Computed values

Crystal, Symmetry, Case, Theory, Remark, Result, experiment
triclinic SnSi6CGe6, P1, "neutral Ge vacancy (V_Ge) (site 2 of 6), 28-site supercell, all Δμ = 0 relative to the elemental phases", PET-OMAD-S (machine-learned potential), doubtful: this method may have relaxed the cell to another structure than the given one, defect formation energy 2.42 eV, -
rhombohedral Au2Ag3, R-3m, -, r2SCAN, -, cell parameter a 2.916 Å; cell parameter along the c axis 35.37 Å; calculated density 13.73 g/cm³; average nearest-neighbor distance 2.888 Å; shortest interatomic distance 2.874 Å, -
tetragonal Rb2SrSnTe4(001), I-42m, 15.9 Å thick film, PBEsol+D3(BJ), -, calculated smallest direct gap 1.086 eV, -
monoclinic CsRbAg6TeS3, Cm, -, HISS+SOC, -, atomic volume 33.7 Å3/atom, -
cubic Laves phase NbCr2, -, "Ir at the Cr position (Ir_Cr), substituted fraction x = 1/16", PBEsol, -, N(E) within ~0.4 eV of EF 1.196 states/eV per atom, -
trigonal Ta3Nb4C2N5, P3m1, -, PBEsol, -, elastic modulus C33 824.0 GPa; elastic modulus C44 192.9 GPa; isotropic Poisson ratio (VRH) 0.235, -
tetragonal ordered Hg0.75Zn0.25Se, I-42m, "neutral Se vacancy (V_Se), 32-atom host supercell", HSE06, -, calculated largest energy gap near the Fermi level 1.016 eV; calculated electronic gap between occupied and empty levels 1.016 eV, -
La3Rh2PtSn3, P-62m, "(10-10) surface, 19.4 Å film", HSE06, -, WF 2.69 eV, -
orthorhombic Pd4CrCu11, Pmmm, middle impurity pair, SevenNet-l3i5 (machine-learned potential), -, energy change ΔE on forming the pair from isolated defects 0.066 eV, -
VMoC, P3m1, -, HSEsol, -, calculated electronic band gap 0.00 eV, "VMoC (hexagonal): band gap = 0 eV (a metal, no gap)"
orthorhombic ScTiNi(001), Pnma, 7.3 Å thick film, HSE06, -, WF 2.71 eV, -
trigonal BaBePH, P3m1, -, vdW-DF3-opt1, -, conduction-band effective mass 1.20 m₀, -
monoclinic Lu2GeSiO7, Cm, "neutral O vacancy (V_O) (site 3 of 5), 33-atom host supercell", HSE06, -, calculated largest energy gap near the Fermi level 5.321 eV; calculated electronic gap between occupied and empty levels 5.321 eV, -
rhombohedral Ag3GaBi3S8, R-3m, "neutral O interstitial defect (O_i), 30-atom host supercell", HSE06, -, N(E) within ~0.4 eV of EF 0.238 states/eV per atom, -
Nb2W, I4/mmm, -, HSE06, -, calculated electronic band gap 0.00 eV, -
orthorhombic Zr2MoGe6(001), C222, 20.6 Å thick film, HSE06, -, calculated electronic band gap 0.00 eV, -